DFT results

| compound | space group | functional | remark | result |
|---|---|---|---|---|
| CoCuSn6 | R-3 | SevenNet-0 (machine-learned potential) | - | lowest optical phonon at the zone centre (negative if imaginary) 28.05 cm⁻¹ |
| AsSb2S4 | R-3m | HSE06 hybrid DFT | doubtful: it includes the strain energy of another functional's geometry | formation energy 0.0 eV/atom |